Computed values

Ti3Pd (Pm-3n) | HSE06 (remark: without LO-TO splitting) | highest zone-center phonon frequency 285 cm-1